First-principles data

Crystal; Space group; Method; Remark; Result
tetragonal O4PoRa2; I4/mmm, no. 139; r2SCAN meta-GGA; -; "energy above hull (E_hull) 0.0 meV per atom; E_coh 4.46 eV/atom; density 8.75 g cm⁻³; formation energy with SOC -2.017 eV/atom"
Ni(VO)2(PO4)2; P21/c; r2SCAN+U; -; "average atomic basin volume of nickel from Bader analysis 8.9 Å3; average atomic basin volume of vanadium from Bader analysis 7.2 Å3; average atomic basin volume of phosphorus from Bader analysis 2.7 Å3; average atomic basin volume of oxygen from Bader analysis 14.0 Å3"
orthorhombic Co6FeMn; Amm2, no. 38; r2SCAN meta-GGA; metallic, and in good metals electrons carry most of the heat; "ratio of bulk to shear moduli (K/G) 1.79; compressional wave velocity 6.27 km s⁻¹; transverse acoustic velocity 3.55 km s⁻¹; mean acoustic wave velocity 3.95 km s⁻¹; θ_Debye 523 K; κL,min 1.5 W/mK"
Sr3Al2ZrO9; P-3m1; r2SCAN meta-GGA; -; "log-log slope of magnetic moment versus volume 0.27; incompressibility K 161 GPa"